interstitial O2 molecule in 3:2:1 amorphous In-Ga-Zn oxide (ratio In:Ga:Zn), site: beside a void, form at q = 0: triplet O2, metal bonds: none on either O | DFT-HSE06 (remark: a learned potential made the glass; not checked against measurements, and a related check on crystals missed; one site in one model) | transition level below conduction band (0/-2) 0.51 eV | transition level below conduction band (0/-1) 0.61 eV | transition level below conduction band (-1/-2) 0.42 eV
interstitial O in amorphous In-Zn oxide (In:Zn = 1:2), at a site where it rests at charge 0 as a peroxide ion, with O bonded to Zn at 1.97 Å, Zn at 2.08 Å, and O bonded to In at 2.13 Å, In at 2.23 Å, Zn at 2.42 Å | HSE06 (relaxed in HSE06) (remark: a learned potential made the glass; not checked against measurements, and a related check on crystals missed; the RPA puts such levels lower in energy; one site in one model) | transition level below conduction band (0/-2) 0.42 eV
N on O's site in amorphous InGaZnO4 of low density (4.75 g/cm³), at an O site originally bonded to Zn at 2.06 Å, In at 2.07 Å, In at 2.09 Å | DD-PBE0 (remark: a learned potential made the glass; not checked against measurements, and a related check on crystals missed; a single hole may be bound too weakly; one site in one model) | transition level below conduction band (+1/0) 1.79 eV | transition level below conduction band (0/-1) 1.20 eV | transition level above valence band (+1/0) 1.99 eV | transition level above valence band (0/-1) 2.58 eV
O interstitial in amorphous In-Ga-Zn-O (In:Ga:Zn = 2:1:1), at a site where it rests at charge 0 as a peroxide ion, with O bonded to In at 2.18 Å, Ga at 2.19 Å, In at 2.24 Å, and O bonded to In at 2.11 Å | DFT-r2SCAN (remark: a learned potential made the glass; not checked against measurements, and a related check on crystals missed; the RPA puts such levels lower in energy; one site in one model) | transition level below conduction band (0/-2) 0.66 eV
an O vacancy in amorphous In-Zn oxide (In:Zn = 2:1), 168-atom sample no. 7 | DD-PBE0 (remark: a learned potential made the glass; not checked against measurements) | transition level below conduction band (+2/0, between each charge's most stable site) -0.18 eV
O_i in a-In-Ga-O (In:Ga = 1:1), site that forms a peroxide in charge state 0, with one O bonded to Ga at 1.92 Å and In at 2.27 Å and the other to Ga at 1.91 and 2.05 Å | HISS (remark: a learned potential made the glass; not checked against measurements, and a related check on crystals missed; one site in one model) | transition level below conduction band (0/-2) 1.06 eV | transition level above valence band (0/-2) 2.55 eV
Cl on O's site in amorphous In-Ga oxide (In:Ga = 1:5), at an O site originally bonded to Ga at 1.87 Å, Ga at 1.91 Å, Ga at 1.92 Å | HISS (remark: a learned potential made the glass; not checked against measurements; one site in one model) | transition level below conduction band (+1/-1) -0.61 eV
holes self-trapped as a peroxide in the +2 charge state in amorphous indium zinc oxide (In:Zn atomic ratio 1:5), residing within a few Å of an O atom with states at the top of the valence band, original first shell: Zn at 1.89, 1.91 and 1.93 Å | DFT-r2SCAN (remark: a learned potential made the glass; not checked against measurements, and a related check on crystals missed; one site in one model; the holes would rather be in the valence band) | transition level below conduction band (+2/0) 1.39 eV | transition level above valence band (+2/0) -0.47 eV
fluorine-on-oxygen substitutional defect in amorphous indium-gallium-zinc oxide (In:Ga:Zn molar ratio of 2:1:3), at an O site originally bonded to Ga at 1.84 Å, Zn at 2.00 Å, Ga at 2.15 Å, In at 2.18 Å | HISS (remark: a learned potential made the glass; not checked against measurements; one site in one model) | transition level below conduction band (+1/-1) -0.29 eV
chlorine-on-oxygen substitutional defect in amorphous indium-gallium-zinc oxide (In:Ga:Zn molar ratio of 5:1:3), parent site O, CN = 4: Ga (1.88 Å), In (2.16, 2.18, 2.23 Å) | DD-PBE0 (remark: a learned potential made the glass; not checked against measurements; one site in one model) | transition level below conduction band (+1/-1) -0.61 eV
O interstitial in amorphous In-Ga-Zn-O (In:Ga:Zn = 2:3:1), peroxo species when q = 0, r(O–In) = 2.16, 2.26 Å and, for the partner atom, r(O′–In) = 2.16, 2.24 Å | HSE06 (relaxed in HSE06) (remark: a learned potential made the glass; not checked against measurements, and a related check on crystals missed; the RPA puts such levels lower in energy; one site in one model; the glass itself moved as HSE06 relaxed it) | transition level below conduction band (0/-2) 1.44 eV
Cl on O's site in amorphous In-Ga-Zn oxide (In:Ga:Zn = 1:1:4), at an O site originally bonded to Ga at 1.85 Å, Ga at 1.85 Å, Zn at 1.92 Å | DFT-HSE06 (remark: a learned potential made the glass; not checked against measurements; one site in one model; includes a lasting rearrangement of the glass) | transition level below conduction band (+1/-1) -0.69 eV
oxygen vacancy in amorphous In–Ga–Zn–O (In:Ga:Zn = 5:1:6), averaged over 3 O sites, each coordinated by 1 In, 1 Ga and 2 Zn | DFT-HSE06 (remark: a learned potential made the glass; not checked against measurements; the RPA puts such levels lower in energy; leaves out sites that trap nothing; some of its traps are shallow in r2SCAN, and may ionise in a larger cell) | transition level below conduction band (+2/0, after any downhill hop at each charge) -0.48 eV
O on B's site beside a vacancy of N in free-standing monolayer h-BN | DFT-HSE06 (remark: the conduction band edge is a weakly bound state; an unsure charge correction; such values missed their lab check) | transition level below conduction band (-1/-2) -0.96 eV
oxygen vacancy (V_O) in amorphous gallium zinc oxide with Ga:Zn = 1:5, simulation cell of 150 atoms, sample ID 2 | HSE06 (relaxed in HSE06) (remark: a learned potential made the glass; not checked against measurements; the RPA puts such levels lower in energy; corrected for the glass's own relaxation) | transition level below conduction band (+2/0, between each charge's most stable site) 0.16 eV
interstitial O in amorphous In-Ga oxide (In:Ga = 3:1), mean over sites | DFT-r2SCAN (remark: a learned potential made the glass; not checked against measurements, and a related check on crystals missed; the RPA puts such levels lower in energy) | transition level below conduction band (0/-2) 0.49 eV